First-principles data

SiBr2CH3* → CH3* + SiBr2* on TiSi(210) (Si-term., b < c < a) | r²SCAN+rVV10//rev-vdW-DF2 (remark: the same calculation in rev-vdW-DF2 missed its lab check) | activation barrier relative to the adsorbed reactant: 1.52 eV
dissociation of adsorbed C2H2 into adsorbed CHC and H on Al/Ni-terminated NiAl(110) with 3.2 preadsorbed I atoms per nm², 0.94 nm² cell | rev-vdW-DF2 (remark: this method missed its lab check on clean surfaces' barriers; the barrier may be too high, as the path starts above the reactants' lowest state) | activation barrier relative to the adsorbed reactant: 1.52 eV | activation barrier for the back reaction starting from separately adsorbed products: 0.96 eV | TS energy shift, covered minus clean surface, gas-referenced: -0.02 eV
reaction Ti(Cp)* → Ti(cyclo[CCHCHCHCH])* + H* on Si-terminated C49-TiSi2(021) (axes a < c < b) | RPBE//rev-vdW-DF2 | activation barrier relative to the adsorbed reactant: 2.28 eV
the reaction AlClI2* → AlClI* + I* on Al/Sc-terminated Al3Sc(111) | rev-vdW-DF2 (remark: this method missed its lab check) | activation barrier relative to the adsorbed reactant: 0.07 eV | saddle-point energy with respect to the gaseous reactant: -2.25 eV
reaction Ru(EtCp)2* → Ru(EtCp)* + (EtCp)* on Ru(0001) precovered with 1.3 (EtCp) per nm², 1.59 nm² cell | optB88-vdW//rev-vdW-DF2 (remark: the same calculation in rev-vdW-DF2 missed its lab check on clean surfaces' barriers; DFT didn't follow the whole path) | activation barrier relative to the adsorbed reactant: 1.49 eV | saddle-point energy with respect to the gaseous reactant: 0.22 eV
decomposition of adsorbed Si(CH3)2 to adsorbed SiCH3 and adsorbed CH3 on the W(110) surface | rev-vdW-DF2 (remark: this method missed its lab check) | activation barrier relative to the adsorbed reactant: 0.16 eV
dissociation step HCp(ad) → Cp(ad) + H(ad) on the Al/Rh termination of RhAl(110) | optB88-vdW//rev-vdW-DF2 (remark: the same calculation in rev-vdW-DF2 missed its lab check) | activation barrier relative to the adsorbed reactant: 0.97 eV | saddle-point energy with respect to the gaseous reactant: -0.54 eV
fragmentation of adsorbed Ni(CH2CHCH2)(CH2CCH2) into Ni(CH2CHCH2) and CH2CCH2 adspecies on Si-terminated NiSi2(111) | optB88-vdW//rev-vdW-DF2 (remark: the same calculation in rev-vdW-DF2 missed its lab check) | activation barrier relative to the adsorbed reactant: 0.70 eV
decomposition of adsorbed BH2N(CH3)2 to adsorbed N(CH3)2 and adsorbed BH2 on the Mo(111) surface | rev-vdW-DF2 (remark: this method missed its lab check) | activation barrier relative to the adsorbed reactant: 0.55 eV | saddle-point energy with respect to the gaseous reactant: -1.37 eV
cyclo[CH2CH2CH2CH2CH2](a) → cyclo[CH2CH2CH2CH2CH](a) + H(a) step on a NbSi2(10-12) slab with Si termination | r²SCAN+rVV10//rev-vdW-DF2 (remark: the same calculation in rev-vdW-DF2 missed its lab check) | activation barrier relative to the adsorbed reactant: 1.17 eV | saddle-point energy with respect to the gaseous reactant: 0.74 eV
elementary step CH3C(N)(O)N* + * → CH3C(O)N* + N* on Cu(111) | rev-vdW-DF2 (remark: this method missed its lab check) | activation barrier relative to the adsorbed reactant: 0.17 eV
elementary step CH3C(C)OH* + * → CH3C(C)O* + H* on Ir(111) | RPBE//rev-vdW-DF2 | activation barrier relative to the adsorbed reactant: 0.38 eV